FePt2Ni2 in R3m, (11-20) surface, 9.3 Å thick by r²SCAN+rVV10 → net spin moment 1.10 μB/atom
InGaPAs in P2221, Se substituting for As, 1 in 8 by r2SCAN meta-GGA → length of lattice vector a 5.807 Å, unit-cell edge length b 5.820 Å, c 5.787 Å, average distance from the impurity site to the 4 nearest atoms 2.646 Å, atomic volume change ΔΩ/Ω0 1.142 %
FePd4Co3Pt in Cm by EAM (force field) → cell volume per atom 13.3 A^3/atom
ordered YTe0.5S0.5 in P63/mmc by r2SCAN meta-GGA → length of lattice vector a 4.056 Å, c 13.98 Å, calculated density 5.624 g/cm³, average nearest-neighbour interatomic distance 2.839 Å, shortest interatomic distance d_min 2.746 Å
ZrTiMo2C4 in C2/m, (010) surface, 7.7 Å thick by DFT (PBEsol) → density of states N(E) averaged over approximately EF ± 0.2 eV 0.551 states/eV per atom
CoPd5As in P4/mmm, neutral Pd vacancy defect (Vac_Pd) (12-fold site), 28-atom supercell, elemental reference states by r2SCAN meta-GGA → energy of formation 1.63 eV
Cd2Zn2Hg2S3Se3 in Cm by AM05 → computed band gap 0.51 eV
NiAs-type titanium(II) selenide, I replacing Se (I_Se), 1 of 18 replaced by DFT (PBEsol) → density of states N(E) averaged over approximately EF ± 0.4 eV 0.636 states/eV per atom
Fe2MnGeN in I4/mcm by DFT (PBEsol) (remark: not the ground state) → second-order elastic constant C33 368.9 GPa, second-order elastic constant C44 95.86 GPa, maximum site-projected spin moment 1.030 μ_B, νH 0.306, speed of sound (longitudinal, polycrystalline) 6.797 km/s, polycrystalline transverse sound velocity 3.592 km/s
LaCoGe2 in Cmcm, (001) surface, 6.3 Å thick by HSE06 hybrid DFT → density of states N(E) averaged over approximately EF ± 0.2 eV 0.337 states/eV per atom
YCu2Sb2S2O4 in I4/mmm, neutral Sb-on-Cu antisite defect (Sb_Cu), 44-atom supercell by r²SCAN+D3(BJ)-ATM+SOC → density of states N(E) averaged over approximately EF ± 0.4 eV 0.215 states/eV per atom
MoVS3Se in Cm, two-dimensional crystal, 1 ML by vdW-DF3-opt1 → density of states N(E) averaged over approximately EF ± 0.2 eV 0.613 states/eV per atom
cinnabar-type mercury(II) telluride, As replacing Hg (As_Hg), 1 of 12 replaced by DFT (PBEsol) → computed E_gap (HOMO-LUMO) 0.000 eV
lanthanum diiodide in Cm, neutral La vacancy defect (Vac_La), 36-atom supercell by optB88-vdW → density of states N(E) averaged over approximately EF ± 0.4 eV 0.686 states/eV per atom
W3Mo2S5Se5 in Cm, two-dimensional crystal, 2L by r²SCAN+D3(BJ) → energy of cleavage 0.47 J/m^2
YScCu2O4 in P-3m1, (11-20) surface, 8.4 Å thick by HSE06 hybrid DFT → computed smallest valence-to-conduction band gap at the same k-point 3.374 eV
Nb6NiCu in I4/mmm, (100) surface, 4.6 Å thick by HSE06 hybrid DFT → computed band gap 0.00 eV
Sr3TiO5 in I4/mcm, Rb replacing Sr (Rb_Sr) (10-fold site), 1 of 12 replaced by r2SCAN meta-GGA → length of lattice vector a 6.953 Å, c 11.42 Å, average distance from the impurity site to the 10 nearest atoms 3.028 Å, atomic volume change ΔΩ/Ω0 1.428 %
NiTa2O6 in P42/mnm, Sn substituting for Ni, 1 in 4 by DFT (PBEsol) → total spin moment per cell 4 μ_B, maximum site-projected spin moment 1.296 μ_B
ordered Sc4Se1.5S1.5 in C2/m by r2SCAN meta-GGA → density of states N(E) averaged over approximately EF ± 0.4 eV 0.546 states/eV per atom, mixing enthalpy with respect to Cmmm Sc4S3 and Cmmm Sc4Se3 16.85 meV atom⁻¹
Li2CdSiO4 in Pmn21, Bi replacing Si (Bi_Si), 1 of 4 replaced by DFT (PBEsol) → total spin moment per cell 0.942 μ_B, maximum site-projected spin moment 0.181 μ_B
PbZrO3 in Pbam, Hf substituting for Zr, 1 in 8 by r2SCAN meta-GGA (remark: doubtful: two programs disagree under PBEsol) → energy of substitution -0.23 eV
famatinite Cu3SbS4 in I-42m, Pd replacing Sb (Pd_Sb), 1 of 4 replaced by HSE06 hybrid DFT → density of states N(E) averaged over approximately EF ± 0.4 eV 0.154 states/eV per atom
RbK2OsO4 in I-4m2, (100) surface, 6.3 Å thick by LDA+SOC → maximum site-projected spin moment 0.522 μ_B, largest orbital moment magnitude on any atom 0.388 μ_B